Formula, Space group, Case, Functional, Result
K3SbO3, No. 198, 121Sb Mössbauer resonance, r2SCAN, Sb IS vs. InSb 0.97 mm/s; eQV_zz(Sb) 12.28 mm/s; EFG Vzz (Sb) -28.0 ×10²¹ V/m²; asymmetry parameter η of the Sb EFG tensor 0.00
antiperovskite Sr3SbN, Pm-3m, 121Sb Mössbauer spectrum, r2SCAN+rVV10, Sb IS vs. InSb 1.63 mm/s; eQV_zz(Sb) 0.00 mm/s
La3Zn3SbSi2O14, P321, 121Sb Mössbauer spectrum, r2SCAN, Sb IS vs. InSb 8.06 mm/s; eQV_zz(Sb) 0.13 mm/s; EFG Vzz (Sb) -0.29 ×10²¹ V/m²; asymmetry parameter η of the Sb EFG tensor 0.00
NaTl2SbCl6, No. 14, 121Sb Mössbauer resonance, r2SCAN+rVV10, Sb IS vs. InSb -10.90 mm/s; eQV_zz(Sb) 0.30 mm/s; EFG Vzz (Sb) -0.69 ×10²¹ V/m²; asymmetry parameter η of the Sb EFG tensor 0.62
In5Sb, No. 38, 121Sb Mössbauer resonance, r2SCAN, Sb IS vs. InSb -1.85 mm/s; eQV_zz(Sb) -2.53 mm/s; EFG Vzz (Sb) 5.78 ×10²¹ V/m²; asymmetry parameter η of the Sb EFG tensor 0.34
Ba4AuSb2, R-3m, 121Sb Mössbauer spectrum, r2SCAN+rVV10, Sb IS vs. InSb 1.04 mm/s; eQV_zz(Sb) -0.05 mm/s; EFG Vzz (Sb) 0.12 ×10²¹ V/m²; asymmetry parameter η of the Sb EFG tensor 0.00
Ba4MgSb3O12, No. 229, 121Sb Mössbauer resonance, r2SCAN, Sb IS vs. InSb 3.82 mm/s; eQV_zz(Sb) 8.33 mm/s; EFG Vzz (Sb) -19.0 ×10²¹ V/m²; asymmetry parameter η of the Sb EFG tensor 0.00
filled skutterudite LaFe4Sb12, -, 121Sb Mössbauer resonance, r2SCAN, Sb IS vs. InSb -0.55 mm/s; eQV_zz(Sb) 7.84 mm/s; EFG Vzz (Sb) -17.9 ×10²¹ V/m²; asymmetry parameter η of the Sb EFG tensor 0.39
wurtzite GaSb, -, 121Sb Mössbauer resonance, r2SCAN+rVV10, Sb IS vs. InSb 0.82 mm/s; eQV_zz(Sb) -0.73 mm/s; EFG Vzz (Sb) 1.68 ×10²¹ V/m²; asymmetry parameter η of the Sb EFG tensor 0.00
Ag3SbO4, No. 91, 121Sb Mössbauer resonance, r2SCAN, Sb IS vs. InSb 7.17 mm/s; eQV_zz(Sb) -1.95 mm/s; EFG Vzz (Sb) 4.44 ×10²¹ V/m²; asymmetry parameter η of the Sb EFG tensor 0.08
InSb2Te, No. 12, 121Sb Mössbauer resonance, r2SCAN+rVV10, Sb IS vs. InSb -2.27 mm/s; eQV_zz(Sb) 2.19 mm/s; EFG Vzz (Sb) -5.01 ×10²¹ V/m²; asymmetry parameter η of the Sb EFG tensor 0.96
NiSbP, P21/c, 121Sb Mössbauer spectrum, r2SCAN, Sb IS vs. InSb -0.94 mm/s; eQV_zz(Sb) -3.25 mm/s; EFG Vzz (Sb) 7.41 ×10²¹ V/m²; asymmetry parameter η of the Sb EFG tensor 0.65
SrSbF7, No. 2, 121Sb Mössbauer resonance, r2SCAN, Sb IS vs. InSb 10.15 mm/s; eQV_zz(Sb) 2.52 mm/s; EFG Vzz (Sb) -5.76 ×10²¹ V/m²; asymmetry parameter η of the Sb EFG tensor 0.16
Ti6GaSb2, P-62m, 121Sb Mössbauer spectrum, r2SCAN, Sb IS vs. InSb 2.21 mm/s; eQV_zz(Sb) -2.38 mm/s; EFG Vzz (Sb) 5.43 ×10²¹ V/m²; asymmetry parameter η of the Sb EFG tensor 0.00
Sr6SbP2Cl3, No. 12, 121Sb Mössbauer resonance, r2SCAN+rVV10, Sb IS vs. InSb 1.55 mm/s; eQV_zz(Sb) -3.75 mm/s; EFG Vzz (Sb) 8.56 ×10²¹ V/m²; asymmetry parameter η of the Sb EFG tensor 0.44
SbTe2Se6, No. 12, 121Sb Mössbauer resonance, r2SCAN+rVV10, Sb IS vs. InSb -4.40 mm/s; eQV_zz(Sb) -0.92 mm/s; EFG Vzz (Sb) 2.10 ×10²¹ V/m²; asymmetry parameter η of the Sb EFG tensor 0.72
SbICl4, P1, 121Sb Mössbauer spectrum, r2SCAN+rVV10, Sb IS vs. InSb -5.37 mm/s; eQV_zz(Sb) 11.55 mm/s; EFG Vzz (Sb) -26.4 ×10²¹ V/m²; asymmetry parameter η of the Sb EFG tensor 0.13
K2CaHgSb2, No. 72, 121Sb Mössbauer resonance, r2SCAN+rVV10, Sb IS vs. InSb 0.56 mm/s; eQV_zz(Sb) 11.34 mm/s; EFG Vzz (Sb) -25.9 ×10²¹ V/m²; asymmetry parameter η of the Sb EFG tensor 0.44
LiMnSb, No. 129, 121Sb Mössbauer resonance, r2SCAN, Sb IS vs. InSb 1.81 mm/s; eQV_zz(Sb) 0.87 mm/s; EFG Vzz (Sb) -1.99 ×10²¹ V/m²; asymmetry parameter η of the Sb EFG tensor 0.00
Ag6SbO6, No. 163, 121Sb Mössbauer resonance, r2SCAN, Sb IS vs. InSb 7.19 mm/s; eQV_zz(Sb) 0.41 mm/s; EFG Vzz (Sb) -0.93 ×10²¹ V/m²; asymmetry parameter η of the Sb EFG tensor 0.00
Ni5SbP, No. 123, 121Sb Mössbauer resonance, r2SCAN, Sb IS vs. InSb 3.49 mm/s; eQV_zz(Sb) -0.31 mm/s; EFG Vzz (Sb) 0.71 ×10²¹ V/m²; asymmetry parameter η of the Sb EFG tensor 0.00
Ba2GeSbTe5, Cmc21, 121Sb Mössbauer spectrum, r2SCAN+rVV10, Sb IS vs. InSb -6.59 mm/s; eQV_zz(Sb) 4.39 mm/s; EFG Vzz (Sb) -10.0 ×10²¹ V/m²; asymmetry parameter η of the Sb EFG tensor 0.62
D03 Cu3Sb, -, 121Sb Mössbauer resonance, r2SCAN, Sb IS vs. InSb 0.65 mm/s; eQV_zz(Sb) 0.00 mm/s
Hf3Ga2Sb, Pbcm, 121Sb Mössbauer spectrum, r2SCAN, Sb IS vs. InSb 2.12 mm/s; eQV_zz(Sb) 4.48 mm/s; EFG Vzz (Sb) -10.2 ×10²¹ V/m²; asymmetry parameter η of the Sb EFG tensor 0.03